DFT results

compound	symmetry	system	functional	distance from the La atom to its nearest neighbour, P (charge 0) [Å]	displacement of the La atom from the lattice site (charge 0) [Å]
InAlP2 (indium aluminum phosphide)	P-4m2, #115	La_In defect	DFT-r2SCAN	2.79	0.07